Computed values

According to LDA, Zn2IrCa [No. 63] has a formation energy from the elements of -0.31 eV per atom. At the BEEF-vdW level, Zn2Ag10AsP [No. 139] shows a formation energy from the elements of 0.09 eV per atom. At the PBEsol level, MgHfTiO5 [Cmc21] shows a formation energy from the elements of -3.26 eV per atom. According to r²SCAN, HfTeH2 [No. 160] has a formation energy from the elements of -0.59 eV per atom.